formula; space group; case; method; remark; result
In2Si2O7; C2/m; -4.5% biaxial strain in the (010) plane; r2SCAN; doubtful; harmonic mean of the directional hole effective masses 2.295 m0
O (oxygen); P41212, tetragonal; -; rVV10; doubtful; "cell parameter a 3.961 Å; lattice parameter c 8.987 Å; mean NN distance 1.228 Å; distance from oxygen to the closest atom in its first coordination shell 1.228 Å; maximum distance from O to its first-shell neighbors 1.228 Å"